Computed values

LAK on r2SCAN geometries run on amorphous InGaZnO4 (cooled at 3 K/ps), O atom (bonded to 2 In and 2 Zn; 3.55 Å from the defect) at interstitial H (charge +1; as a hydroxyl; nearest metals Ga at 2.4 Å, Zn at 2.5 Å, In at 2.6 Å, In at 3.1 Å and Zn at 3.1 Å) (remark: such values missed their lab check; a learned potential made the glass) finished: ¹⁷O quadrupole coupling constant (C_Q) = 3.77 MHz
r2SCAN+rVV10 run on orthorhombic (oIII, Pca2_1) ZrO₂ with 1.56% of its oxygen sites left vacant without charge compensation, (001)-oriented film under 0% in-plane biaxial strain, Zr₃₂O₆₃ cell, homogeneous switching through the tetragonal structure finished: volume per cation site at the transition state = 33.97 Å^3, calculated band gap (at the transition state) = 1.61 eV
ωB97M-V/SMD//B3LYP-D4 run on aqueous reaction of OH⁻ with [Al(OH)₃-OSi(OH)₃]⁻ (a cluster representing a silicate of Al) that breaks the Al–O bond, 3 more waters included explicitly, 1 mol dm⁻³ etchant, proceeds by hydrolysis (remark: this method missed its lab check; continuum solvation is poor at so high a charge; includes the metal's uptake of water; the metal may hold too few waters; forms with a further bridge, which can be much lower, were left out) finished: G(product complex) − G(separated reactants) at 25 °C = 9.2 kJ/mol
rev-vdW-DF2 run on reaction Co(Me-amd)2(g) → Co(s) + C2H4(g) + C2H2(g) + 4 HCN(g) + 4 H2(g), Me-amd: N,N'-dimethylacetamidinate (remark: this method missed its lab check, putting depositions too far uphill) finished: ΔE_elec of reaction = 9.06 eV, ΔG at 200 °C with each gas at 1 bar = 1.76 eV, ΔG at 300 °C with each gas at 1 bar = 0.51 eV, ΔG at 400 °C with each gas at 1 bar = -0.75 eV
ωB97M-V/SMD//B3LYP-D4 run on aqueous oxidation of the Ge-Ge bond of Ge(OH)2-Ge on an edge of a ten-atom cage cut from germanium and capped with H, as on a (100) face (a cluster model of germanium) by H2O2, 3 additional explicit water molecules, 1 M etchant, stepwise oxidation, alternative to the lowest pathway found (remark: this method missed its lab check; ωB97M-V's barriers for Ge and SiGe are far above those from measured etch rates) finished: Gibbs energy of activation at 25 °C taken as the largest increase from the reactants or any preceding minimum = 145.9 kJ/mol
HSE06 ΔSCF on r2SCAN+rVV10 geometries run on bare Ge(100) in the p(2×2) buckled-dimer reconstruction, O atom (bonded to 2 O) of intact adsorbed O3, surface concentration Γ = 0.78 nm⁻² (remark: not checked against measurements; at best metastable, as a reacted form is lower; less sure, as electrons probably drifted into a level that the hole pulls down) finished: oxygen 1s core-level binding-energy shift relative to O bonded to 2 O in gaseous O₃ = -9.51 eV
harmonic transition-state theory on r2SCAN+rVV10//rev-vdW-DF2 run on dissociation of adsorbed SiH₃CH₃ into adsorbed SiH₂CH₃ and H on CH₃-precovered Ni/Si-terminated NiSi(111) (5.2 CH₃/nm²), cell cross-section 1.16 nm^2 (remark: the same calculation in rev-vdW-DF2 missed its lab check on clean surfaces' barriers; any barrier to entering the layer is left out; DFT didn't follow the whole path) finished: log10 of the reactive uptake coefficient at 300 °C, excluding site blocking by the layer = -5.8
HSE run on Si dangling bond (backed by two Si and one Ge) with added F near the interface of nitrided SiO2 on Si0.75Ge0.25(110) strained to Si, within Si₀.₇₅Ge₀.₂₅, 0.7 Å from interface no. 1 (remark: one site in one model; the site was built around H, so may be tight; a lower structure may be missing; not checked against measurements) finished: F passivation (binding) energy vs. interstitial F at 9.4 Å depth in Si₀.₇₅Ge₀.₂₅, EF − E_VBM = 0 in Si₀.₇₅Ge₀.₂₅, positive if bound = 2.72 eV, F binding energy, interstitial reference 9.4 Å into the Si₀.₇₅Ge₀.₂₅ (positive = bound), EF at the Si₀.₇₅Ge₀.₂₅ midgap = 3.17 eV, energy to release F into an interstitial site 9.4 Å into Si₀.₇₅Ge₀.₂₅, Fermi level at the Si₀.₇₅Ge₀.₂₅ conduction-band minimum = 2.65 eV